Simulation summary

Crystal  Symmetry  System  Theory  Remark  Result
Al2SeS  Pmn21  (100) surface, 11.2 Å film  PBE0@PBE  -  calculated bandgap energy 2.61 eV
monoclinic RbGeCl3(100) surface  P21/m  10.9 Å film  PBEsol  -  surface energy σ 0.11 J/m²
tetragonal Sr2HfSnO6  P4/m  -  PBEsol  -  average volume per atom 13.4 A^3/atom
ZrSnS4  P-3m1  -  PBE+D3(BJ)  -  a 3.650 Å; unit-cell parameter c 23.02 Å
monoclinic CdHgZn2P2BrCl  Cm  -  HSE03  -  calculated bandgap energy 2.01 eV
rhombohedral SbFeO3  R3m  neutral Sb-on-Fe antisite, 30-atom cell, from the pure elements  PBE  doubtful  E_f 0.96 eV
ZrTi3Si4  Pm  -  r2SCAN  doubtful: the average over energy may be far from the value at the Fermi level itself, and can even change the other way  density of states within about 0.4 eV of the Fermi energy 0.366 states/eV per atom
monoclinic TaNbW2Te8  Pm  -  PBE  doubtful: it includes the strain energy of another functional's geometry  ΔHf -0.21 eV/atom
4Ha-NbSe2  -  S replacing Se (site 2 of 4), 1 in 24  PBE+D3(BJ)  -  a 3.421 Å; unit-cell parameter c 24.47 Å; mean dopant-site bond length (CN = 3) 2.467 Å; ΔV/V (per-atom volumes) -0.371 %
trigonal Cu5Au4Zn3  P321  -  PBEsol  -  calculated bandgap energy 0.00 eV
hexagonal NaBeAs(11-20) surface  P63/mmc  7.6 Å film  r2SCAN  -  surface energy σ 0.91 J/m²
L12 Ni3Pt  Pm-3m  (111) surface, 6.3 Å film  revPBE  -  density of states within about 0.2 eV of the Fermi energy 1.790 states/eV per atom; electron spin polarization in an energy window around EF -76.24 %; maximum local spin moment 0.866 μ_B
delafossite PdCoO2  R-3m  neutral Pd-on-Co antisite, 28-atom cell, from the pure elements  PBE  doubtful  E_f 2.65 eV
orthorhombic WMoSe4  Pmma  -  optB88-vdW  -  average volume per atom 21.4 A^3/atom
trigonal Sr2MgH6(10-10) surface  P-3m1  4.7 Å film  PBEsol  -  CBM depth below vacuum 1.26 eV
W2Se3Te  P3m1  -  PBE  -  calculated widest gap in the density of states around EF 0.745 eV; calculated occupied-unoccupied gap 0.745 eV